According to DFT-PBEsol, Cs2UI2Br4 [No. 139] has a volume of 40.0 Å³ per atom. According to SevenNet-l3i5 (machine-learned potential), Fe2Co [No. 164] has a volume of 11.7 Å³ per atom.